At the r2SCAN level, Sc4Ag3Zn (P4/mmm, no. 123) shows a crystal density of 6.04 g/cm3, an E_hull (compound itself excluded from the hull) of 0 meV atom⁻¹, an atomisation energy per atom of 3.58 eV per atom and a DOS at EF of 0.66 per eV per atom.
According to r²SCAN+rVV10, Mg3VIn8Sn4As16 (Cm) has a crystal density of 5.11 g/cm3, an E_hull (compound itself excluded from the hull) of 45 meV atom⁻¹, an atomisation energy per atom of 3.28 eV per atom and a DOS at EF of 0.02 per eV per atom.
At the r2SCAN level, Ca26Pb(O2)27 (I4/mmm) shows a crystal density of 3.58 g/cm3, an E_hull (compound itself excluded from the hull) of 107 meV atom⁻¹ and an atomisation energy per atom of 4.62 eV per atom.
According to r²SCAN+rVV10, AgZn2GaSe4 (I-42m, no. 121) has a crystal density of 5.52 g/cm3, an E_hull (compound itself excluded from the hull) of 9 meV atom⁻¹ and an atomisation energy per atom of 3.20 eV per atom.
According to r2SCAN, Cu33Ag7 (P1) has a crystal density of 9.46 g/cm3, an E_hull (compound itself excluded from the hull) of 73 meV atom⁻¹, an atomisation energy per atom of 3.64 eV per atom and a DOS at EF of 0.28 per eV per atom.
At the r²SCAN+rVV10 level, GeTe3 (Pmm2) shows a crystal density of 6.26 g/cm3, an E_hull (compound itself excluded from the hull) of 94 meV atom⁻¹, an atomisation energy per atom of 2.81 eV per atom and a DOS at EF of 0.35 per eV per atom.
As measured, Pb2MgWO6 (C2221) has a density of 9190 kg/m³. At the r2SCAN level, Pb2MgWO6 (Fm-3m, no. 225) shows a crystal density of 9.42 g/cm3, an E_hull (compound itself excluded from the hull) of 16 meV atom⁻¹ and an atomisation energy per atom of 5.32 eV per atom.
At the r²SCAN+rVV10 level, BaC4O4 (I4/mcm) shows a crystal density of 3.35 g/cm3, an E_hull (compound itself excluded from the hull) of 327 meV atom⁻¹ and an atomisation energy per atom of 6.23 eV per atom.
At the r2SCAN level, Zr7O11N2 (P1, no. 1) shows a crystal density of 5.96 g/cm3, an E_hull (compound itself excluded from the hull) of 36 meV atom⁻¹ and an atomisation energy per atom of 7.40 eV per atom.
According to r2SCAN, Hf2Te3 (R-3, no. 148) has a crystal density of 8.74 g/cm3, an E_hull (compound itself excluded from the hull) of 19 meV atom⁻¹, an atomisation energy per atom of 4.81 eV per atom and a DOS at EF of 0.39 per eV per atom.
At the r2SCAN level, ThMgAu2 (Fm-3m, no. 225) shows a crystal density of 12.04 g/cm3, an E_hull (compound itself excluded from the hull) of 11 meV atom⁻¹, an atomisation energy per atom of 4.32 eV per atom and a DOS at EF of 0.48 per eV per atom.
At the r2SCAN level, Hf2CN (R-3m, no. 166) shows a crystal density of 13.17 g/cm3, an E_hull (compound itself excluded from the hull) of 37 meV atom⁻¹, an atomisation energy per atom of 7.81 eV per atom and a DOS at EF of 0.21 per eV per atom.
As measured, SiO2 (P3121) has a density of 2.65 g/cm³ (β-quartz (low-temperature, trigonal), 298 K) and a cohesive energy of 6.41 eV per atom (α-quartz). At the r2SCAN level, alpha-quartz SiO2 (P3121, no. 152) shows a crystal density of 2.63 g/cm3, an E_hull (compound itself excluded from the hull) of -390 meV atom⁻¹ and an atomisation energy per atom of 6.47 eV per atom.
According to r2SCAN, Pt2Ag (Pnma, no. 62) has a crystal density of 17.44 g/cm3, an E_hull (compound itself excluded from the hull) of 27 meV atom⁻¹, an atomisation energy per atom of 4.75 eV per atom and a DOS at EF of 0.74 per eV per atom.
At the r2SCAN level, CeMgCu2 (P63/mmc, no. 194) shows a crystal density of 6.13 g/cm3, an E_hull (compound itself excluded from the hull) of 22 meV atom⁻¹, an atomisation energy per atom of 3.48 eV per atom and a DOS at EF of 1.03 per eV per atom.
Measurements on SnP2O6 (amorphous) find a density of 3.38 g/cm³ (296 K). According to r²SCAN+rVV10, SnP2O6 (Pbca, no. 61) has a crystal density of 3.41 g/cm3, an E_hull (compound itself excluded from the hull) of 23 meV atom⁻¹ and an atomisation energy per atom of 5.22 eV per atom.
According to r2SCAN, La2InGe2 (P4/mbm, no. 127) has a crystal density of 6.73 g/cm3, an E_hull (compound itself excluded from the hull) of -41 meV atom⁻¹, an atomisation energy per atom of 4.47 eV per atom and a DOS at EF of 0.47 per eV per atom.
According to r²SCAN+rVV10, Zr4ZnGa10Al (Pmm2, no. 25) has a crystal density of 7.13 g/cm3, an E_hull (compound itself excluded from the hull) of 19 meV atom⁻¹, an atomisation energy per atom of 4.26 eV per atom and a DOS at EF of 0.22 per eV per atom.
According to r²SCAN+rVV10, La5Sb4Br (Immm, no. 71) has a crystal density of 6.21 g/cm3, an E_hull (compound itself excluded from the hull) of 21 meV atom⁻¹, an atomisation energy per atom of 4.94 eV per atom and a DOS at EF of 0.42 per eV per atom.
According to r²SCAN+rVV10, Bi4O4Se3 (Cm) has a crystal density of 8.81 g/cm3 and an atomisation energy per atom of 3.66 eV per atom.
According to r²SCAN+U, LaFe12O19 (P63/mmc, no. 194) has a crystal density of 5.35 g/cm3 and an E_hull (compound itself excluded from the hull) of 24 meV atom⁻¹.
At the r2SCAN level, CsTl3Sn (Cmcm) shows a crystal density of 7.91 g/cm3, an E_hull (compound itself excluded from the hull) of 19 meV atom⁻¹, an atomisation energy per atom of 2.18 eV per atom and a DOS at EF of 0.40 per eV per atom.
In experiments on CdO (cubic, Fm-3m), the cohesive energy is 3.1916 eV per atom (0 K). In experiments on CdO (rock-salt, Fm-3m), the density is 8.15 g/cm³. According to r2SCAN, wurtzite CdO (P63mc) has a crystal density of 6.56 g/cm3 and an atomisation energy per atom of 3.13 eV per atom.
At the r2SCAN level, SrPbGeO4 (P212121, no. 19) shows a crystal density of 6.54 g/cm3, an E_hull (compound itself excluded from the hull) of -17 meV atom⁻¹ and an atomisation energy per atom of 5.01 eV per atom.